Calculated properties

PBEsol on HSE06 geometries gives P incorporated on the Al sublattice (PAl) in corundum (aluminum(III) oxide) (charge -3, spin 1/2, about C1 symmetry, nucleus: Al with 3 O at 1.79 Å, 2.31 Å from the atom with the most spin) (remark: this charge is never the stable one; the isotropic part lacks core polarization) a ²⁷Al isotropic hyperfine coupling constant of -23.0 MHz and a b(²⁷Al) = (A$_∥$ − A$_{iso}$)/2 of -0.09 MHz.